In2GaAs3 in P3m1, Si substituting for As (site 2 of 6), 1 in 18; DFT (PBE) (remark: doubtful: it includes the strain energy of another functional's geometry); energy of substitution 1.48 eV
Sn2PbSiGe4 in Pm; AM05 (remark: doubtful: it includes the strain energy of another functional's geometry); energy relative to the composition-weighted average of SnSiGe2 and SnPbGe2 in their Pm forms 30.02 meV per atom
WMo4C5 in Amm2, neutral C-site vacancy (site 1 of 3), 30-atom simulation cell; optB88-vdW; DOS within ~0.4 eV of EF 0.288 states/eV per atom
GeCrTe3 in R-3, 2D sheet, number of layers: 2; DFT-LDA; net magnetization 0.60 μ_B/atom